Formula, Symmetry, Theory, Vibrational contribution to the free energy at 50 K [meV/atom], Vibrational contribution to the free energy at 100 K [meV/atom], Vibrational contribution to the free energy at 200 K [meV/atom], Vibrational contribution to the free energy at 298 K [meV/atom], Vibrational contribution to the free energy at 600 K [meV/atom], Vibrational contribution to the free energy at 1000 K [meV/atom]
C12H8FeN10, "C2/m, no. 12", r²SCAN+rVV10, 182, 181, 174, 164, 111, 0.0
AgCu2AsTe4, "I-42m, no. 121", r²SCAN+rVV10, 20, 13, -15, -55, -221, -501
tetragonal copper(I) sulfide, -, r2SCAN, 31, 26, 6, -25, -163, -406
PdSnS, "Pca21, no. 29", r2SCAN, 34, 30, 13, -15, -142, -371
In3GaSb4, "P-43m, no. 215", r²SCAN+rVV10, 22, 15, -12, -51, -213, -488
BaGe6N8, Imm2, r2SCAN, 78, 77, 68, 52, -29, -190
BiAlO3, "Pmc21, no. 26", r2SCAN, 68, 66, 56, 40, -47, -218
rhombohedral antimony, -, r²SCAN+rVV10, 18, 10, -19, -61, -232, -519
Ti2V4O9, "P-3c1, no. 165", r²SCAN+U, 71, 70, 64, 52, -22, -175
Cr4Se3S3, "R3, no. 146", r2SCAN, 40, 38, 24, 1, -113, -322
SrMo2O4(AsO4)2, "P21/c, no. 14", r2SCAN, 75, 73, 63, 46, -40, -208
La2CrSbO7, Imma, r²SCAN+U, 63, 61, 52, 35, -53, -226
NaCd2Zn2P3, R-3m, r2SCAN, 31, 26, 5, -27, -167, -412
Sr3AgF7, "Cmcm, no. 63", r2SCAN, 36, 32, 15, -12, -138, -365
Cu2ZnSiTeS3, "Cm, no. 8", r2SCAN, 38, 35, 17, -10, -136, -361
BaSrMgP2, "Cmc21, no. 36", r²SCAN+rVV10, 32, 28, 9, -21, -154, -390
double perovskite Eu2HoTaO6, -, r2SCAN, 53, 50, 37, 15, -92, -290
La3Os2O10, "C2/m, no. 12", r2SCAN, 62, 60, 49, 30, -63, -243
C4H8Cl2NpO3, "C2/c, no. 15", r²SCAN+rVV10, 192, 190, 181, 168, 106, -16
orthorhombic CsAgCl2, -, r²SCAN+rVV10, 17, 8, -24, -68, -248, -545
low-temperature 2H-barium manganite, -, r²SCAN+U, 63, 61, 50, 31, -62, -241
Ti2V2O7, "P1, no. 1", r²SCAN+U, 72, 71, 63, 49, -30, -190
aluminum molybdate, "Pbcn, no. 60", r2SCAN, 80, 78, 69, 53, -28, -190
CaSi2B2O8, "P-1, no. 2", r2SCAN, 108, 107, 104, 95, 43, -77